Relaxed structures from a DFT study of the aqueous cleavage of the Si-O bond of Si(CH3)2(OH)-OH (a cluster model of a low-k organosilicate) by water; 3 further explicit waters

They can include metastable forms and fragments. Learned potentials proposed many of the starting structures.

The reactants' complex (2 C, 16 H, 6 O and 1 Si atoms, singlet), relaxed in B3LYP-D4 in a continuum of water:
25
pbc="F F F"
C -2.218 -0.007 1.26
Si -0.394 0.021 0.935
C 0.665 0.095 2.455
O 0.084 -1.351 0.115
O -0.125 1.351 -0.037
O -1.337 1.072 -2.502
O 2.487 1.584 -0.737
O 2.706 -1.152 -0.73
O -1.255 -1.658 -2.226
H -2.489 -0.876 1.881
H -2.783 -0.07 0.316
H -2.535 0.906 1.789
H 1.734 0.127 2.187
H 0.433 0.994 3.048
H 0.497 -0.789 3.091
H -0.414 -1.551 -0.723
H 0.823 1.525 -0.28
H -0.939 1.272 -1.62
H -2.217 1.479 -2.481
H 2.697 0.617 -0.724
H 3.035 1.973 -0.039
H 1.789 -1.321 -0.402
H 3.289 -1.531 -0.055
H -2.147 -2.017 -2.109
H -1.385 -0.694 -2.411

The products' complex (2 C, 16 H, 6 O and 1 Si atoms, singlet), relaxed in B3LYP-D4 in a continuum of water:
25
pbc="F F F"
C -1.565 1.16 -1.758
Si -0.247 0.981 -0.467
C 0.623 2.554 -0.019
O 0.946 -0.069 -0.979
O 0.733 -0.196 2.889
O -2.032 -2.177 0.272
O 2.738 -0.61 1.058
O -1.004 0.321 0.866
O -0.045 -2.522 -1.591
H -2.02 0.184 -1.991
H -2.363 1.836 -1.41
H -1.144 1.574 -2.688
H 1.135 2.982 -0.897
H -0.094 3.301 0.359
H 1.378 2.376 0.764
H 0.634 -0.966 -1.275
H 0.956 0.58 3.424
H -1.944 -2.751 1.048
H -0.806 -2.506 -0.957
H 2.167 -0.464 0.265
H -1.723 -1.288 0.572
H 3.022 -1.535 0.999
H -0.427 0.168 1.661
H 1.531 -0.361 2.326
H -0.45 -2.573 -2.47

An intermediate (2 C, 16 H, 6 O and 1 Si atoms, singlet), relaxed in B3LYP-D4 in a continuum of water:
25
pbc="F F F"
C -0.286 0.241 2.607
Si 0.219 -0.211 0.849
C 1.961 -0.762 0.407
O -0.423 -1.903 0.962
O -1.058 -0.11 -0.458
O -0.944 1.471 -2.501
O 0.584 1.487 0.38
O 1.631 2.099 -1.97
O -2.158 -2.503 -0.89
H 0.335 1.051 3.019
H -1.33 0.602 2.594
H -0.251 -0.62 3.292
H 2.279 -1.608 1.037
H 2.705 0.043 0.492
H 1.97 -1.122 -0.636
H -0.047 -2.397 1.703
H -1.568 -0.925 -0.729
H -1.053 0.955 -3.315
H -1.002 0.541 -1.243
H 1.319 1.904 -1.036
H -0.136 2.115 0.54
H 0.004 1.767 -2.494
H 1.869 3.038 -1.973
H -1.56 -2.567 -0.094
H -3.06 -2.586 -0.545

An intermediate (2 C, 16 H, 6 O and 1 Si atoms, singlet), relaxed in B3LYP-D4 in a continuum of water:
25
pbc="F F F"
C 0.53 -1.576 0.27
Si -0.196 0.028 0.971
C -0.549 0.062 2.816
O -1.841 -0.512 0.408
O -0.594 1.553 0.163
O 2.215 0.927 -1.564
O -0.252 1.216 -2.3
O 1.494 0.788 1.046
O -1.733 -0.875 -2.235
H -0.181 -2.415 0.316
H 1.447 -1.863 0.81
H 0.814 -1.439 -0.787
H -0.995 1.032 3.096
H 0.368 -0.06 3.415
H -1.261 -0.725 3.108
H -2.522 0.164 0.534
H -0.495 1.46 -1.307
H 0.07 2.228 0.375
H 2.037 0.86 -0.578
H 0.745 1.02 -2.203
H -0.763 0.336 -2.44
H 2.676 0.107 -1.798
H 2.124 0.233 1.527
H -1.309 -1.728 -2.412
H -1.827 -0.821 -1.233

An intermediate (2 C, 16 H, 6 O and 1 Si atoms, singlet), relaxed in B3LYP-D4 in a continuum of water:
25
pbc="F F F"
C -1.712 -1.119 -1.65
Si -0.555 0.025 -0.701
C -0.841 1.879 -0.581
O -1.367 -0.251 0.88
O 0.629 0.172 -2.068
O 3.048 -0.597 -1.462
O 0.899 -0.725 0.116
O 1.341 -0.637 2.662
O -0.68 1.116 3.037
H -1.371 -2.161 -1.514
H -2.747 -1.063 -1.277
H -1.712 -0.919 -2.733
H -0.953 2.326 -1.582
H -1.717 2.144 0.028
H 0.045 2.35 -0.121
H -1.443 -1.182 1.138
H 0.213 0.464 -2.89
H 3.284 -1.45 -1.857
H 2.259 -0.272 -1.977
H 1.043 -0.7 1.127
H 1.782 -0.757 -0.352
H 2.216 -0.255 2.831
H 0.686 0.041 2.975
H -1.313 0.931 3.746
H -1.033 0.639 2.228
